Calculated properties

| Crystal | Symmetry | System | Theory | Remark | Result |
|---|---|---|---|---|---|
| surface reaction CH$_{2}$CC* + O* ⟶ CHCC* + OH* on the Ru(10$\bar{1}$1) slab | - | - | optB88-vdW//rev-vdW-DF2 | the same calculation in rev-vdW-DF2 missed its lab check | reaction barrier referenced to the separately adsorbed reactants 1.78 eV |
| a free-standing (101) film of 6 cation layers cut from tetragonal (P42/nmc) HfO2 | - | indexed on a 3.6 × 3.6 × 5.2 Å cell, bare, doped with 1 Al for Hf and 1 interstitial H per 45 Å² cell, dopants in the second cation layer | LDA on r²SCAN+rVV10 geometries | not checked against measurements; the doped film is only metastable | dissolution energy of aluminium from α-alumina and H$_{2}$O, with monoclinic HfO$_{2}$ as by-product 0.694 eV per Al; vacuum-level step change ΔΔE_vac (doped minus undoped, dopant side minus opposite side) -0.22 eV |
| amorphous InGaZnO$_{4}$ with a low mass density of 5.53 g cm⁻³ | - | O atom (bonded to 1 In, 1 Ga and 1 Zn; 2.91 Å from the defect) at interstitial H (charge -1; as H on metal; nearest metals Zn at 1.6 Å, Zn at 1.7 Å, Zn at 2.9 Å, Zn at 3.1 Å and In at 3.3 Å) | LAK on r²SCAN geometries | such values missed their lab check; a learned potential made the glass; usually not the lowest form at this charge | ¹⁷O C_Q 3.81 MHz |
| 2L α-In$_{2}$Se$_{3}$ (AbBcA/BaCcB, tetrahedral sides outward) | - | under a vertical pressure of 1 GPa, sites lettered from the bottom, anions in capitals | rev-vdW-DF2 with spin-orbit coupling | not checked against measurements; a layer's own planes slip at some shifts, so it may keep its form only by symmetry | vacuum-aligned VBM (upper-side vacuum as zero, at 0.42 of the Γ-to-K path) -5.117 eV; proportion of the valence-band-edge state localised in layer 1 from the bottom 51 %; proportion of the valence-band-edge state localised in layer 2 from the bottom 49 %; Γ-point CB edge position vs. top vacuum level -4.741 eV; share of the CBM partial charge density in layer 1 from the bottom 48 %; share of the CBM partial charge density in layer 2 from the bottom 52 % |
| cubic TiN | Fm$\bar{3}$m | Zr_Ti at the (111) CTB with a cation twin plane | PBEsol on r²SCAN geometries | not checked against measurements | segregation energy at the site closest to the fault plane (negative = bound) -0.327 eV |
| cation–anion co-doped tetragonal HfO$_{2}$ (P42/nmc) with La on 6.25% of cation sites and F on 3.12% of anion sites | - | stress-free, one quasi-random Hf30La2O62F2 cell | r2SCAN | not checked against measurements; the tetragonal cell is distorted, and is tetragonal only on average | min(a$_{pc}$, b$_{pc}$, c$_{pc}$) 5.118 Å; median of the three pseudocubic lattice parameters 5.121 Å; max(a$_{pc}$, b$_{pc}$, c$_{pc}$) 5.287 Å |
| the (30-32)[1-210] symmetric tilt grain boundary in hcp Ti | - | - | PBEsol + Landauer transport | the same calculation in r2SCAN missed its lab check; may depend on the cell's size | RA 1.78 fΩ m²; mean electron reflectance 53.0 %; Landauer conductance per unit area 0.2981 ×10¹⁵ S/m² |
| chlorine-covered silicon (001) 2×1 surface | - | reaction SiH4(g) + Cl* → SiH3* + HCl(g) (exchange with a surface group; the two bonds swap partners) at a surface Si atom, 2.36 nm² cell | r²SCAN+rVV10 | not checked against measurements | reactant adsorption energy (negative if bound) -0.10 eV |
| an isolated pair of neutral Al and Cu atoms | - | lowest electronic state found, relative to the separate atoms | scalar-relativistic MP2 | not checked against measurements | two-body interaction energy at 1.1 Å separation 33.90 eV; two-body interaction energy at 1.2 Å separation 21.47 eV; two-body interaction energy at 1.3 Å separation 13.64 eV; two-body interaction energy at 1.4 Å separation 8.274 eV; two-body interaction energy at 1.5 Å separation 4.598 eV; two-body interaction energy at 1.6 Å separation 2.070 eV |
| free pair of neutral germanium and zirconium atoms | - | lowest electronic state found, relative to the separate atoms | scalar-relativistic Hartree-Fock | not checked against measurements | two-body interaction energy at 1.3 Å separation 45.35 eV; two-body interaction energy at 1.4 Å separation 30.31 eV; two-body interaction energy at 1.5 Å separation 20.36 eV; two-body interaction energy at 1.6 Å separation 13.43 eV; two-body interaction energy at 1.8 Å separation 5.400 eV; two-body interaction energy at 2 Å separation 1.864 eV |
| third intermediate in the aqueous cleavage of the Ge-O bond of Ge(OH)3-OSi(OH)3 (a cluster model of SiGe's oxide) by water | - | 3 further explicit waters, in pure water, associative path; at this point: adduct | ωB97M-V/SMD//B3LYP-D4 | - | Wiberg bond index of the Ge–O bond to the leaving group 0.32; IAO charge on the central Ge atom 1.74 e; leaving-oxygen IAO charge -0.86 e |
| 180° domain boundary on (10$\bar{1}$0) in wurtzite CdS | - | the zigzag inversion boundary IDB*, at +3% biaxial strain across the polar axis | r²SCAN+rVV10 | not checked against measurements | domain wall formation energy per unit area 89.4 mJ/m²; energy barrier for domain-wall motion by one step, per unit area 120.0 mJ/m²; lattice depinning field of the domain wall moving as a whole, 0 K 14 MV/cm; polarization difference across the domain wall 93.7 μC cm⁻² |